Simulation summary

1. Fe$_4$PtNi$_5$ (#10), biaxially strained by -4.5% in the (100) plane, cell otherwise fixed: PBEsol magnetic moment 1.35 μB per atom
2. Rb$_4$VS$_4$ (#215), biaxial ε$_∥$ = +2%, (110) plane: HSE06 magnetic moment 0.11 μB per atom
3. MnSiO$_3$ (#148): MS2 magnetic moment 0.00 μB per atom
4. MnO (#166): LDA magnetic moment 0.00 μB per atom
5. MnBi$_2$S$_4$, sheet: r2SCAN magnetic moment 0.71 μB per atom
6. rock-salt CrN: PBEsol (remark: not the ground state) magnetic moment 0.93 μB per atom
7. MnCoRh$_6$ (#123), in the unit cell of MnCoPt$_6$: r2SCAN magnetic moment 1.06 μB per atom
8. NiAs-type CrSb (#194): r2SCAN magnetic moment 1.50 μB per atom
9. ZrCrN$_2$ (#187): PBE (remark: not the ground state) magnetic moment 0.73 μB per atom
10. FePdNiPt (P4/mmm), +1.2% biaxial strain in the (001) plane: PBEsol magnetic moment 1.13 μB per atom
11. KLaNbRuO$_6$ (#216), +3% [111] uniaxial strain: r2SCAN magnetic moment 0.10 μB per atom
12. FeCuHgAl (#99), at 8 GPa: PBE magnetic moment 0.51 μB per atom
13. VCuI$_2$H (#10): PBEsol magnetic moment 0.00 μB per atom
14. Rb$_3$FeSn$_2$O$_7$ (#15): r2SCAN magnetic moment 0.39 μB per atom
15. Mn$_2$Pt$_3$Ni$_3$ (#99), +2% [100] uniaxial strain: PBEsol magnetic moment 1.14 μB per atom
16. MnFePt$_2$ (#119), -1.5% [001] uniaxial strain: r2SCAN+rVV10 magnetic moment 0.15 μB per atom
17. BiRuSc$_2$O$_6$ (#146): LAK magnetic moment 0.10 μB per atom
18. CrNbS$_4$ (#65), AFM, alternating (110) planes: r2SCAN magnetic moment 0.00 μB per atom
19. cubic Sr2NiWO6 (Fm-3m): HSE06 magnetic moment 0.20 μB per atom
20. ilmenite-type MnNiO$_3$ (#148): HSE06 (remark: not the ground state) magnetic moment 1.00 μB per atom; vs experiment: saturation moment per atom 0.088 μB (298 K, room temperature, not ground state)
21. SbVTe4, sheet, +3% uniaxial strain in its plane, at right angles to a shortest lattice vector: PBE magnetic moment 0.19 μB per atom
22. Ba$_2$CuS$_3$ (#174): r2SCAN magnetic moment 0.17 μB per atom
23. SbFeO2F2 (C2/c), at 4 GPa: HSE03 magnetic moment 0.00 μB per atom
24. LaMn$_2$SbBi (#156): r2SCAN magnetic moment 0.05 μB per atom